Simulation summary

compound & space group & functional & calculated density [g cm⁻³] & E$_{compound}$ − E$_{competing}$ phases [meV/atom] & cohesion energy [eV per atom] \\
\hline
CdPbS$_{4}$Si & P2$_{1}$2$_{1}$2$_{1}$ & r²SCAN+rVV10 & 4.68 & 11 & 3.84 \\